Computed values

Q: What does rMS-RPBEl give for ZrPdAg (I4mm)?
A: The volume is 18.0 Å³ per atom.

Q: What does DFT (LDA) give for BaSb3 (P2_1/c) (remark: doubtful: the gap is so narrow that the bands may be inverted)?
A: The hole mass (harmonic mean over directions) is 0.410 m_e.

Task: estimate the PBEsol+DMFT result for MnFe3Si4 (R3) (+0.8% biaxial strain in the (0001) plane).
Answer: largest lasting moment of a d shell in the paramagnet 0.574 μB, largest instantaneous moment of a d shell 1.898 μB and mass enhancement of the quasiparticles 1.524

Task: estimate the DFT-r2SCAN result for BaSrHgGe (P-43m).
Answer: density 6.445 g/cm³, mean distance to the nearest neighbour 3.411 Å and lattice constant a 8.007 Å

Q: What does DFT (LDA) give for MnV2S2Se2 (C2/m) (spin spiral, turn angle 120°)?
A: The magnetic moment is 0.00 μB per atom.

Task: estimate the DD-RSH-CAM result for C22H15F2O6P (P1).
Answer: calculated band gap 6.40 eV

Q: What does PET-OMAD-S+D3(BJ) (machine-learned potential) give for Xe (P6_3/mmc) (under an applied pressure of 4 GPa)?
A: The volume is 38.2 Å³ per atom.

Q: What does DFT-r2SCAN give for ordered CdTe0.75Se0.25 (P-43m) ((001) biaxial strain, ε = -1.6%)?
A: The calculated band gap is 0.99 eV.